When ordered In0.5Ga0.5P0.75As0.25 (space group Pm) is calculated with r2SCAN, the CBM effective mass is 0.08 m0. When C18H16N4O2 (space group P-1) (at 6 gigapascals) is calculated with HSE06+D3(BJ), the CBM effective mass is 3.62 m0. We ran PBEsol on Ca2BiNbO6 (space group C2/m) (-3% uniaxial strain along [010]) (remark: doubtful) and found that its CBM effective mass is 0.50 m0. When CSe2 (space group P42/mnm) (at 3 gigapascals) is calculated with HSE06+D3, the CBM effective mass is 0.62 m0. We ran r2SCAN+D3(BJ) on C7H5Br2NO2 (space group P-1) (at 2 GPa) (remark: doubtful) and found that its CBM effective mass is 4.84 m0. We ran r2SCAN+rVV10 on Pb3GeSe4 (space group C2/m) (remark: doubtful: the gap is so narrow that the bands may be inverted) and found that its CBM effective mass is 0.15 m0. When MgSn5O6 (space group P4mm) is calculated with r2SCAN, the CBM effective mass is 0.37 m0. When C12H4Cl4S4 (space group P21/c) (at 3 GPa) is calculated with LDA (remark: doubtful), the CBM effective mass is 7.56 m0. We ran r2SCAN on In3Al3As4P2 (space group Cm) and found that its CBM effective mass is 0.13 m0. When C8H12N4 (space group P-1) (uniaxially strained by +2.4% along [001]) is calculated with rVV10 (remark: doubtful), the CBM effective mass is 4.01 m0. We ran HSE06+D3 on F (space group Cmce) and found that its CBM effective mass is 3.06 m0. When ordered Hf0.5Ti0.5O2 (space group P-421m) ((001)-plane biaxial strain: +1%, cell clamped out of plane) is calculated with PBEsol (remark: doubtful), the CBM effective mass is 3.17 m0.